Calculated properties

tetragonal Fe4Ni3 (No. 139) | r2SCAN | electrons per atom (filled shells, Fe 3d): 6.7 | band centre from the Fermi level (filled shells, Fe 3d): -3.17 eV | electrons per atom (filled shells, Ni 3d): 8.8 | band centre from the Fermi level (filled shells, Ni 3d): -2.47 eV
tetragonal CaRuIrGe2 (No. 119) | r2SCAN | mean interband ε2 from 800 to 2500 nm: 16
PtVTe4 (C2/m) | r2SCAN+rVV10 | electrons per atom (filled shells, Pt 5d): 8.9 | band centre from the Fermi level (filled shells, Pt 5d): -4.02 eV | electrons per atom (filled shells, V 3d): 3.8 | band centre from the Fermi level (filled shells, V 3d): -1.49 eV | electrons per atom (filled shells, Te 5s): 1.9 | band centre from the Fermi level (filled shells, Te 5s): -11.31 eV
C2H5N2Cl (Cmc21) | r2SCAN+rVV10 | hole mass (along c): 2.9 m_e | hole mass (along a): 20 m_e